HSE06 predicts that the C_Si–K_i center in alpha-quartz SiO2 [P3_221, No. 154] (charge 0, spin 1/2, about C1 symmetry, nucleus: Si with 4 O at 1.60 to 1.62 Å, 2.86 Å from the atom with the most spin) has a net spin on the atom (in its Voronoi cell) of 0.017 electrons, a net s spin on the atom (in its PAW sphere) of 0.004 electrons, a net p spin on the atom (in its PAW sphere) of 0.007 electrons and a net d spin on the atom (in its PAW sphere) of 0.004 electrons. HSE06 gives Se on O's site in monoclinic HfO2 [P21/c] (charge -1, spin 1/2, on the O site with 3 Hf at a mean 2.08 Å, about C1 symmetry, nucleus: Hf with 7 O at 2.04 to 2.26 Å, 6.71 Å from the atom with the most spin) a net spin on the atom (in its Voronoi cell) of 0.002 electrons and a net d spin on the atom (in its PAW sphere) of 0.002 electrons.